Calculations on FeLu₈Ge₃O₂₀ (space group P1) with HSEsol yield a largest atomic moment of 2.95 μB, a magnetisation of 0.00 T and a lead of parallel spins over the best other order of -2 meV per magnetic atom.
Calculations on Fe5Si (space group P-3m1) with r²SCAN yield a largest atomic moment of 2.73 μB, a magnetisation of 2.12 T, a size of the spin polarisation at Fermi level of 48 % and a lead of parallel spins over the best other order of 52 meV per magnetic atom.
Calculations on Cr₇Ba₈SbF₄₀ (space group P1) with r2SCAN+U (remark: the magnetic order is undecided) yield a largest atomic moment of 2.38 μB, a magnetisation of 0.04 T and a lead of parallel spins over the best other order of -1 meV per magnetic atom.
Calculations on V₂PdO₆ (space group P-1) with r2SCAN+U yield a largest atomic moment of 1.12 μB, a magnetisation of 0.00 T and a lead of parallel spins over the best other order of -13 meV per magnetic atom.